Calculated properties

Task: estimate the r2SCAN+rVV10 result for beryllium silicon nitride (No. 112).
Answer: total magnetic moment per atom 0.00 Bohr magnetons per atom

Task: estimate the r2SCAN result for LiSr2Ac3Al2Ta2O15 (R-3c).
Answer: total magnetic moment per atom 0.00 Bohr magnetons per atom